{"formula": "CCCHCO/Cu(111)", "xc": "rev-vdW-DF2", "shortest bond from adsorbate C to surface Cu [Å]": 1.93, "shortest bond from adsorbate O to surface Cu [Å]": 2.09, "longest C-C bond length within the adsorbate [Å]": 1.41, "C-H bond length within the adsorbate [Å]": 1.10, "C-O bond length within the adsorbate [Å]": 1.27}